First-principles data

Ag2Zn (I4/mmm) (+1.2% biaxial strain in the (100) plane) was studied in HSE06 (remark: without LO-TO splitting), where its highest Γ-point phonon frequency equals 156 cm⁻¹.

Within rigid-ion Morse (force field), TiSiO₄ (P6₃mc, No. 186) (remark: without LO-TO splitting) is found to have a highest Γ-point phonon frequency of 1058 cm⁻¹.